DFT results

ordered Ga0.75Al0.25P (P-43m, no. 215), point defect Na_Al, an ordered alloy | HSE06 (remark: this charge state isn't settled) | closest sodium–gallium distance, charge state +4 2.52 Å | magnitude of the Na displacement from its lattice site for defect charge +4 2.44 Å | closest sodium–phosphorus distance, charge state 0 2.61 Å | magnitude of the Na displacement from its lattice site for defect charge 0 0.34 Å | closest sodium–phosphorus distance, charge state -1 2.57 Å | magnitude of the Na displacement from its lattice site for defect charge -1 0.24 Å